Computed values

With mTASK, we obtain for monoclinic Rb$_{2}$SnSeTe in P2$_{1}$/m a harmonic mean of the directional hole effective masses of 0.634 m_0. Calculations on rhombohedral Al$_{3}$B$_{2}$N$_{3}$As$_{2}$ in R3m with HSE (remark: doubtful: it includes the strain energy of another functional's geometry) yield an E$_{form}$ of -0.46 eV atom⁻¹. Calculations on triclinic HfSnMo$_{2}$O$_{10}$ in P$\bar{1}$ with DD-RSH-CAM yield a theoretical bandgap energy of 5.87 eV. With TM, we obtain for cubic MgPtNiIn in F$\bar{4}$3m (under 6 GPa pressure) a density of states N(E) averaged over approximately E$_{F}$ ± 0.2 eV of 0.499 states/eV per atom and an average Fermi velocity of 6.769 10⁵ m/s. Calculations on cubic RhPtNiGa in F$\bar{4}$3m (+2.25% (110) biaxial strain) with DFT-LDA yield a net spin moment of 0.20 μB/atom. With HSE, we obtain for rhombohedral La$_{5}$Y$_{3}$Sb$_{8}$ in R$\bar{3}$m (+2.25% (0001) biaxial strain) a cell volume per atom of 33.6 Å³/atom. With MACE-MPA-0 (machine-learned potential), we obtain for tetragonal Hf$_{4}$WN$_{4}$ in I4/m (+1.2% (100) biaxial strain) an energy relative to the unstrained structure of 4.445 meV per atom and a mean in-plane stress σ$_{∥}$ (positive = tensile) of 4.683 GPa. With MACE-MPA-0 (machine-learned potential), we obtain for Ni5Cu7 in P3m1 a cell volume per atom of 11.5 Å³/atom. With GGA-PBEsol, we obtain for D022 VPt$_{3}$ a B$_{0}$ of 279 GPa. Calculations on Nb2Pd in Fmmm with HSE yield a density of states N(E) averaged over approximately E$_{F}$ ± 0.2 eV of 0.559 states/eV per atom, an average Fermi velocity of 6.117 10⁵ m/s, an arithmetic mean of the Voigt and Reuss shear moduli of 67.18 GPa, a Young's modulus (Voigt–Reuss–Hill average) of 180.9 GPa, a ν (Hill average) of 0.347 and a longitudinal wave velocity of the polycrystalline aggregate of 5.425 km/s. Calculations on tetragonal NbRuN in P4/nmm with MACE-MPA-0 (machine-learned potential) yield a C$_{44}$ of 83.16 GPa, a ν (Hill average) of 0.356, a longitudinal wave velocity of the polycrystalline aggregate of 6.507 km/s, a polycrystalline shear wave velocity of 3.079 km/s and a θ$_{D}$ from elastic constants of 448.6 K. With SevenNet-l3i5 (machine-learned potential), we obtain for hexagonal Gd$_{3}$Pt$_{2}$AuIn$_{3}$ in P$\bar{6}$2m (cell parameters taken from La$_{3}$Pt$_{2}$AuIn$_{3}$) a B$_{0}$ of 58 GPa. With PET-OMat-S (machine-learned potential), we obtain for orthorhombic OsSnPb in Ima2 a minimum optical phonon frequency ω$_{min}$ at the Γ point (imaginary modes negative) of -65.63 cm^-1. With r2SCANh, we obtain for orthorhombic SnSSe in Pccm (remark: doubtful: it includes the strain energy of another functional's geometry) an energy difference ΔE with respect to the Ima2 arrangement having 71% dissimilar-atom pairs of 1.090 meV per atom. With r²SCAN, we obtain for tetragonal YbIrIn$_{5}$ in P4/mmm a density of states N(E) averaged over approximately E$_{F}$ ± 0.2 eV of 0.345 states/eV per atom. With HSE06+BSE, we obtain for tetragonal lanthanum phosphate (LaPO$_{4}$) in I4$_{1}$/a (remark: doubtful) a binding energy E$_{bind}$ of the lowest momentum-direct exciton of 1.042 eV, a lowest bright exciton energy of 5.902 eV and a BSE refractive index at 589 nm of 1.861. When LaPO4 (monazite, P21/c) is measured, the refractive index is 1.84 (at 589 nm, greatest principal value).